First-principles data

ordered Sr1.5Ca0.5SnO4 (space group No. 6)
functional: r2SCAN
mean distance from Ca to its 7 nearest neighbours: 2.478 Å
mean distance from Sr to its 7 nearest neighbours: 2.565 Å

SrCaTi2F10 (space group C2)
functional: HSE06
mean distance from Ca to its 7 nearest neighbours: 2.356 Å
mean distance from Sr to its 7 nearest neighbours: 2.468 Å

SrCaN2H (space group No. 2)
functional: r2SCAN
mean distance from Ca to its 7 nearest neighbours: 2.476 Å